First-principles data

Within DFT (PBEsol), V_Au⁰ (4-fold site) in La2AgAu3Sn4 (P-4m2) (30-atom cell, from the pure elements) is found to have a defect formation energy of 1.1 eV.

Te_Ge⁰ (site 1 of 4) in Cu2GeTe3 (P1) (24-atom cell, from the pure elements) was studied in SevenNet-0 (machine-learned potential), where its defect formation energy equals 0.4 eV.

Within r2SCAN+SOC, V_Al⁰ (next to 6 Al, 3 Cu, 2 Ni and 3 Pt) in PtNiCuAl3 (P3m1) (36-atom cell, from the pure elements) (remark: doubtful) is found to have a defect formation energy of 1.1 eV.

Within MS1, a neutral O vacancy (site 2 of 3) in BaPtAs2O8 (C2/m) (36-atom cell, from the pure elements) (remark: doubtful: it includes the strain energy of another functional's geometry) is found to have a defect formation energy of 1.8 eV.